- MnCdZn2O4 (space group Pm): PBE mean distance from the Mn site to its 4 nearest neighbours 2.030 Å